Computed values

Calculations on monoclinic La2ScLuO6 (space group No. 6) (uniaxially strained by -1% along [001]) with CHGNet 0.3.0 (machine-learned potential) yield a strain energy per atom of 0.400 meV per atom and a σ (uniaxial, tension positive) of -0.906 GPa.
Calculations on stannite Cu2ZnGeSe4 (space group I-42m) (+1% biaxial strain in the (001) plane) with PBEsol yield a strain energy per atom of 0.966 meV per atom and an average in-plane normal stress (+ tensile, − compressive) of 0.749 GPa.
Calculations on hexagonal Ca2H3PO6 (space group No. 189) (uniaxially strained by +3.6% along [0001]) with r²SCAN yield a strain energy per atom of 4.233 meV per atom and a σ (uniaxial, tension positive) of 3.563 GPa.
With PBEsol, we obtain for ilmenite LiNbO3 (under biaxial strain of +2.4% in the (10-10) plane) a strain energy per atom of 4.892 meV per atom and an average in-plane normal stress (+ tensile, − compressive) of 3.185 GPa.
Calculations on hcp Mg (space group No. 194) (under biaxial strain of -1.2% in the (11-20) plane) with MEAM (force field) yield a strain energy per atom of 1.458 meV per atom and an average in-plane normal stress (+ tensile, − compressive) of -0.843 GPa.
With rev-vdW-DF2, we obtain for monoclinic ordered W0.5Mo0.5S0.75Te1.25 (space group No. 6) (-3.6% biaxial strain parallel to (001), zero out-of-plane strain) (remark: doubtful) a strain energy per atom of 40.10 meV per atom.
Calculations on cubic ordered Zn2Sn0.5Si0.5O4 (space group No. 216) (shear strain of +2.4% between the [110] and [001] directions) with r²SCAN yield a strain energy per atom of 1.381 meV per atom and a shear stress of 1.733 GPa.
With PBE, we obtain for rhombohedral ordered Sn0.25Si0.75 (space group No. 160) (uniaxially strained by +3% along [0001]) a strain energy per atom of 9.071 meV per atom and a σ (uniaxial, tension positive) of 4.014 GPa.
With SevenNet-0 (machine-learned potential), we obtain for cubic AgSn3 (space group No. 221) (shear strain of +4.5% between the [001] and [110] directions) a strain energy per atom of 0.140 meV per atom and a shear stress of 0.045 GPa.
With PBEsol, we obtain for α-quartz SiO2 (space group No. 154) (uniaxially strained by -1.5% along [1-100]) a strain energy per atom of 0.844 meV per atom and a σ (uniaxial, tension positive) of -1.025 GPa.
With PET-MAD-S 1.6+D3(BJ) (machine-learned potential), we obtain for monoclinic ordered Mg0.5Zn0.5O (space group No. 8) (-3% biaxial strain parallel to (001), zero out-of-plane strain) a strain energy per atom of 22.26 meV per atom and an average in-plane normal stress (+ tensile, − compressive) of -10.80 GPa.
With PBE, we obtain for monoclinic YScAlInN4 (space group No. 8) (uniaxial [001] strain of +2.4%, laterally clamped) a strain energy per atom of 4.650 meV per atom and a σ (uniaxial, tension positive) of 5.151 GPa.